Simulation summary

crystal	symmetry	case	functional	remark	E_surf [J/m²]
Co3PdNi2	P4/mmm	(1 0 1) slab, thickness t = 4.9 Å	hybrid DFT (HSE06)	doubtful: it includes the strain energy of another functional's geometry	1.67
Y5RhAu4	P4/mmm	(1 0 1) slab, thickness t = 10.3 Å	r2SCAN+SOC	doubtful: it includes the strain energy of another functional's geometry	1.36
Sr2MgAu	P4/mmm	(1 1 0) slab, thickness t = 13.4 Å	DFT (r2SCAN)	-	0.53
Rh4NiZn	C2/m	(0 1 0) slab, thickness t = 15.7 Å	PET-OMat-S (machine-learned potential)	-	2.33
YTaN2O	Pmc2_1	(1 1 0) slab, thickness t = 9.0 Å	hybrid DFT (HSE06)	-	2.02
MgZnO2	Pmma	(100) surface, 6.4 Å film	DFT (LDA)	doubtful: it includes the strain energy of another functional's geometry	1.08
Hf3Au5	P4/mmm	(1 1 0) slab, thickness t = 9.9 Å	DFT (r2SCAN)	-	1.31
L10 NiFe	P4/mmm	(1 1 0) slab, thickness t = 8.7 Å	EAM (force field)	-	1.70
Pt3Sn4	C2/m	(0 0 1) slab, thickness t = 5.4 Å	r2SCAN+SOC	-	0.77
YNiAu	P21/c	(001) surface, 6.8 Å film	DFT (r2SCAN)	-	1.49
Cs3BAs2	C2/c	(1 1 0) slab, thickness t = 13.5 Å	PET-MAD-S 1.6 (machine-learned potential)	-	0.20
Pt5Al	P4/mmm	(1 1 0) slab, thickness t = 7.9 Å	DFT (r2SCAN)	-	1.89
Ba3Ag2Sn2	C2/m	(0 1 0) slab, thickness t = 9.9 Å	r2SCAN+SOC	doubtful: it includes the strain energy of another functional's geometry	0.63
YNiIn	P-62m	(10-10) slab, thickness t = 12.7 Å	hybrid DFT (HSE06)	doubtful: it includes the strain energy of another functional's geometry	1.46
Mn6FeCo5	Immm	(0 0 1) slab, thickness t = 17.8 Å	DFT (r2SCAN)	doubtful	2.89
ordered Cd0.5Zn0.5O	Pna2_1	(1 0 0) slab, thickness t = 5.9 Å	r2SCAN+rVV10	-	1.07
BaScCuTe3	P2_1/m	(0 1 0) slab, thickness t = 8.5 Å	r2SCAN+D3(BJ)-ATM+SOC	doubtful: it includes the strain energy of another functional's geometry	0.56
K2Po	Fm-3m	(111) surface, 19.1 Å film	r2SCAN+D4	doubtful: it includes the strain energy of another functional's geometry	0.16
Ta4Rh	I4/m	(1 1 0) slab, thickness t = 10.1 Å	HSE12+SOC	doubtful: it includes the strain energy of another functional's geometry	3.68
AgCu3In	P-1	(0 0 1) slab, thickness t = 6.1 Å	DFT-PBEsol	-	1.09
Ti6Al2O	P-3m1	(0001) slab, thickness t = 9.3 Å	SCAN	doubtful: it includes the strain energy of another functional's geometry	2.43
BaNbRhAs2	I-4m2	(1 0 0) slab, thickness t = 12.2 Å	MS1	doubtful: it includes the strain energy of another functional's geometry	1.15
Rb2Si2Se5	C2/c	(1 0 0) slab, thickness t = 7.9 Å	HISS	doubtful: it includes the strain energy of another functional's geometry	0.10
ScNi2Sb	Fm-3m	(110) surface, 6.5 Å film	DFT (r2SCAN)	doubtful: it includes the strain energy of another functional's geometry	1.15